Crystal	Space group	Theory	Remark	Enthalpy of formation [eV atom⁻¹]
TiTa2W5	I4/mmm, #139	r2SCAN	-	-0.05
Al4AsSe3	I4/mmm	RPA@r²SCAN	-	-0.54
Fe2Ni2In	R-3m, #166	r2SCAN	-	0.02
RhRu	Pm-3m, #221	MS-PBEl	doubtful	0.55
LaHI2	P6_3/mmc, #194	LDA	-	-1.65
Br4ICl3	Imm2	HSE06+D3(BJ)	doubtful: it relaxed to a cell whose proportions differ from the given one's by over 8%	-0.28
Fe5Ni	P4/mmm, #123	SCAN+rVV10	not the ground state; doubtful: it includes the strain energy of another functional's geometry	0.00
B2AsSb	R3m, #160	RPA@r²SCAN	-	0.10
T′-La2CuO4	I4/mmm	BEEF-vdW	-	-2.72
SrAuSn3	I4mm, #107	PET-OMAD-S (machine-learned potential)	-	-0.47
ordered In0.5Al0.25Ga0.25Sb0.25As0.75	Cm, #8	LDA	-	-0.22
W3Al2	P4/mbm, #127	HSE06	doubtful: it includes the strain energy of another functional's geometry	0.26
ZrNb5N6	R32, #155	OFR2	-	-1.44
ScIrCoGa	F-43m, #216	MACE-MPA-0 (machine-learned potential)	-	-0.62
NaAgTe	F-43m	SevenNet-0 (machine-learned potential)	-	-0.51
Zn7S5SeTe	R3m, #160	MACE-MPA-0 (machine-learned potential)	-	-0.43
PtPbF6	R-3	HSE06	-	-1.89
FrK3Br4	Cmmm, #65	PBEsol	-	-1.82
PdPt2Sb2	R-3m, #166	MS1	-	-0.48
ordered GaP0.4As0.6	Imm2, #44	PBEsol	-	-0.35
ordered Cd0.5Zn0.5Al0.5In1.5O4	R3m, #160	HSE06	-	-1.69
Ta2GaC	R-3m, #166	LAK	-	-0.44
RbTaOI4	C2	rSCAN	doubtful: it includes the strain energy of another functional's geometry	-1.49
InAl2P2Bi	Cm, #8	r2SCAN	-	-0.36
LaRhSi3	I4mm, #107	HSE06	-	-0.96
InZn3GaSe6	R3m, #160	LDA	doubtful: it includes the strain energy of another functional's geometry	-0.54
ordered VMo0.5W0.5O5	P-4, #81	rVV10	not the ground state	-2.34
Ga2B3As3Sb2	Imm2	PET-MAD-S 1.6 (machine-learned potential)	-	0.04
AlPbO3	P-31m	MACE-MPA-0 (machine-learned potential)	-	-2.01
Zr4Zn3AgIn4	Imm2, #44	PET-MAD-S 1.6 (machine-learned potential)	-	-0.32
IrPtNiAl3	P4mm	PBEsol	-	-0.85
YRu2B2	I4/mmm, #139	PBEsol	-	-0.48